PBEsol+U+SOC gives trigonal Ba3Fe2O9Zn [P-3m1] a density of states within about 0.4 eV of the Fermi level of 0.552 states/eV per atom, a largest spin moment on one atom of 3.616 μB and a largest orbital moment on one atom, in size of 0.020 μB. r²SCAN predicts that monoclinic SSc6Te4 [C2/m] has a bulk modulus of 58 GPa. r²SCAN gives tetragonal silver tantalate a calculated smallest direct gap of 2.000 eV. r2SCAN+rVV10 gives the (100) surface of monoclinic Sn2SrZn2 [P21/m] (9.4 Å film) a surface energy of 0.77 J/m2.